First-principles data

Pb2BaTe2Se (#71) was studied in PET-OMat-S (machine-learned potential) (remark: without LO-TO splitting), where its highest-frequency Γ mode without LO–TO splitting equals 119 cm⁻¹.
Within MS-PBEl, Ca2RuBiO6 (C2/m) (remark: doubtful: it includes the strain energy of another functional's geometry) is found to have a formation energy of -1.74 eV/atom.
Within PBEsol, Li8Au (#139) (on the lattice of AuAg8) is found to have a D(E) averaged from about 0.2 eV below to about 0.2 eV above E_F of 0.399 states/eV per atom.
Within r²SCAN, VGaMn3Se8 (#160) (-1% biaxial strain in the (0001) plane) (remark: doubtful) is found to have a computed E_gap of 0.00 eV.